Calculated properties

We ran transition-state theory on r2SCAN+rVV10 on the reaction SiH2Cl2(g) → SiH2Cl* + Cl* (dissociative adsorption) at the two atoms of one dimer (bare Si and bare Si) on Cl-terminated Si(001)-(2×1) except at the reaction site (2.36 nm² supercell) (remark: this method missed its lab check on barriers) and found that its log₁₀ of the first-order rate constant for reaction from the adsorbed state, in s⁻¹, at 800 °C is 11.7 and its log₁₀ of the first-order rate constant for reaction from the adsorbed state, in s⁻¹, at 1000 °C is 11.8.